Simulation summary

According to r²SCAN+rVV10, a slab model of the orthorhombic Pca21 Hf$_{0.5}$Zr$_{0.5}$O$_{2}$ (101) surface (free-standing, 8 cation layers) (polar axis c, Hf and Zr in alternate planes, with 1 × (O replaced by N on the positive face and H⁺ added on the negative face) per 37 Å² cell) (remark: not checked against measurements) has an average net cation charge from Bader analysis in cation layer 7, counted from the face with positive bound charge of 2.67 e and an average net cation charge from Bader analysis in cation layer 8, counted from the face with positive bound charge of 2.60 e. According to r²SCAN+rVV10, a free-standing (-101) slab of monoclinic (P21/c) ZrO$_{2}$ with 8 cation layers (each surface carrying 3 added NH$_{3}$ per 35 Å²) (remark: not checked against measurements; some molecules are loosely bound and turn easily; sensitive to the arrangement of H) has a mean Bader charge of the cations in cation layer 7 from the higher-vacuum-level face of 2.68 e and a mean Bader charge of the cations in cation layer 8 from the higher-vacuum-level face of 2.63 e. According to r²SCAN+rVV10, a slab model of the orthorhombic Pca21 HfO$_{2}$ (011) surface (free-standing, 8 cation layers) (37 Å² surface cell with 3 O chemisorbed on each side in a peroxide configuration, polar along [001]) (remark: not checked against measurements) has an average net cation charge from Bader analysis in cation layer 7, counted from the face with positive bound charge of 2.66 e and an average net cation charge from Bader analysis in cation layer 8, counted from the face with positive bound charge of 2.60 e.